Within transition-state theory on optB88-vdW//r²SCAN+rVV10, the reaction O-H* + Ru(EtCp)2 → O-Ru(EtCp)* + EtCpH (Ru(EtCp)2 = bis(ethylcyclopentadienyl)ruthenium) at a full inhibitor layer of acetylacetone (enol) (bound by Hacac → C5H7O2* + H*; 0.7 per nm²) on OH-terminated amorphous SiO<sub>2</sub> (4.1 OH nm⁻²) (supercell area 1.45 nm², p<sub>gas</sub> = 10 Pa) (remark: not checked against measurements; one patch of a glass that a learned potential made; the product can fall back, so it assumes a further step that takes 1 s; the slab has a lower form; with estimated vibrations) is found to have a lg(r<sub>net</sub> / s⁻¹) per site, competing pathways excluded, T = 150 °C of -10.7, a lg(r<sub>net</sub> / s⁻¹) per site, competing pathways excluded, T = 250 °C of -10.2 and a lg(r<sub>net</sub> / s⁻¹) per site, competing pathways excluded, T = 350 °C of -10.3.

Within PBEsol + Boltzmann transport with a constant mean free path, the Y-Ni-In compound Y<sub>2</sub>Ni<sub>2</sub>In (space group P4/mbm, no. 127) (relaxed using the r2SCAN functional) (remark: the same calculation in r2SCAN missed its lab check) is found to have a n<sub>H</sub>(295 K) from the magnitude of the mean Hall coefficient of 10.0 ×10²² cm⁻³ and a Hall mobility per nm of mean free path at 295 K of 0.415 cm2/V·s.

A Si atom (bonded to 4 Si at 2.34 to 2.36 Å; 2.6 Å from the defect's centre; 7.8 Å into the Si from the interface) at interstitial H (charge -1; 8.1 Å into the Si from the interface) in a stack of Si(001) with an overlayer of Si<sub>3</sub>N<sub>4</sub> was studied in r²SCAN ΔSCF on HSE06 geometries (remark: atoms' shifts narrowly missed their lab check; one small model of the interface; the frozen core made Si's shifts 12% too large in test molecules), where its Si 2p CLS vs. the average BE inside defect-free Si equals -0.49 eV.

A Zn atom (bonded to 4 O; 3.77 Å from the defect) (the lower in shift of 2 such) at an O vacancy (charge 0; the missing O was bonded to 4 Zn; nearest metals Zn at 1.6 Å, Zn at 1.7 Å, Zn at 1.7 Å, Zn at 1.9 Å and Zn at 3.7 Å) in amorphous ternary oxide containing gallium and zinc in a mole ratio of 1 to 5 was studied in r2SCAN (remark: not checked against measurements; a learned potential made the glass; with the core hole its sign may differ), where its initial-state Zn 1s binding energy relative to the average for zinc in the defect-free film equals -0.04 eV and its initial-state chemical shift of the Zn 1s XPS binding energy from the same atom's defect-free value equals 0.01 eV.

Within r²SCAN+rVV10, the reaction SiH2Cl2(g) → SiH2Cl* + Cl* (dissociative adsorption; the two halves go to facing atoms of two dimer rows) at whichever two nearby dimer atoms give the lowest path (bare Si and bare Si) on clean Si(001)-2×1, calculated in a cell of four dimers (1.18 nm² cell) (remark: a state with two lone dangling bonds may have a lower, spin-polarized form; its electronic state is in doubt) is found to have a ΔE<sub>ZPE</sub> of the product state, referenced to the separated reactants of 0.03 eV.

Within rev-vdW-DF2, the reaction Rh(C2H4)2(Cp)* → Rh(cyclo[CCHCHCHCH])(C2H4)2* + H* on Rh(111) precovered with 1.3 (Cp) per nm² (1.57 nm² surface supercell) (remark: this method missed its lab check on clean surfaces' barriers) is found to have a reaction barrier measured from the adsorbed reactant of 0.49 eV and a change in transition-state energy from the clean surface, with both energies relative to the gas of 0.22 eV.

B<sub>As</sub> in α-As<sub>2</sub>Se<sub>3</sub> (site 4e (3 × Se, mean bond length 2.42 Å)) was studied in DD-RSH-CAM, where its shortest B–Se bond length, q = 0 equals 1.94 Å, its displacement of B from the lattice site in charge state 0 equals 0.96 Å, its shortest B–Se bond length, q = -2 equals 1.99 Å and its displacement of B from the lattice site in charge state -2 equals 0.79 Å.

Within a collision-limit estimate on r²SCAN-D4//PBE0-D3(BJ), the gas-phase reaction NiCl2(cod) → NiCl2 + cod (cod: 1,5-cyclooctadiene) (remark: not checked against measurements; a ground state's spin is unsure) is found to have a log10 of the upper-bound first-order rate constant (s⁻¹) in the high-pressure limit at 200 °C of 4.1, a log10 of the upper-bound first-order rate constant (s⁻¹) in the high-pressure limit at 300 °C of 6.5 and a log10 of the upper-bound first-order rate constant (s⁻¹) in the high-pressure limit at 400 °C of 8.2.

Within PBEsol on r²SCAN+rVV10 geometries, a (101) superlattice of rutile TiO2 and SiO2 (1 and 1 cation planes in turn, stress-free, space group P21, the ideal rutile cell's axes) (remark: not checked against measurements) is found to have a ⟨Z*<sub>aa</sub>⟩ of Ti of 5.85 e, an average Born dynamical charge of Ti along b of 5.92 e, an average Born effective charge of Ti along the c axis of 6.08 e, a ⟨Z*<sub>aa</sub>⟩ of Si of 4.03 e, an average Born dynamical charge of Si along b of 4.02 e and an average Born effective charge of Si along the c axis of 5.16 e.

grain-boundary diffusion of H along the (11-22)[1-100] symmetric tilt boundary of hcp Ru was studied in RPBE (remark: the same calculation in r2SCAN missed its lab check), where its E<sub>m</sub>(H_i) along [1-100] equals 0.59 eV and its E<sub>m</sub>(H_i) along [11-2-3] equals 0.44 eV.

A Zn atom (bonded to 3 O and 1 H; to 4 O without the defect; 1.72 Å from the defect) at an O vacancy holding one H (charge -1; as H on metal; the missing O was bonded to 1 In and 2 Zn; nearest metals Zn at 1.9 Å, Zn at 1.9 Å, In at 2.5 Å, Zn at 3.0 Å and Ga at 3.1 Å) in amorphous In-Ga-Zn oxide (In:Ga:Zn = 1:1:4) was studied in r2SCAN (remark: not checked against measurements; a learned potential made the glass; metals trap two of the electrons, and in HSE06 such forms are almost never as stable as charge +1; includes a lasting rearrangement of the glass; without the cell's charged background, about 0.2 eV higher per unit of positive charge; with the core hole its sign may differ), where its initial-state Zn 1s binding energy relative to the average for zinc in the defect-free film equals 0.52 eV and its initial-state chemical shift of the Zn 1s XPS binding energy from the same atom's defect-free value equals 0.72 eV.

2H-WSe<sub>2</sub> (monolayer, free-standing), defect: NO_Se was studied in dielectric-dependent range-separated hybrid r²SCAN, where its maximum stable defect charge q<sub>max</sub> equals 1 e and its lower limit of the stable charge-state range equals -1 e.